r²SCAN run on fluorine substituting for oxygen in amorphous indium gallium zinc oxide (In:Ga:Zn = 2:1:2), original O coordination: 1 Ga at 1.94 Å, 2 Zn at 1.98 and 1.99 Å, 1 In at 2.22 Å, electron chemical potential at the CBM, referred to half a molecule each of F₂ and O₂ (remark: a learned potential made the glass; not checked against measurements; one site in one model) finished: E^f (q = +1) = -0.97 eV
DD-PBE0 run on interstitial F in amorphous In-Ga oxide (In:Ga = 1:1), at a site where it rests at charge -1 as a fluoride ion, with F bonded to In at 2.22 Å, In at 2.35 Å, In at 2.53 Å, Fermi level at the conduction band minimum, against ½F2 (remark: a learned potential made the glass; not checked against measurements; one site in one model) finished: E^f (q = -1) = -3.14 eV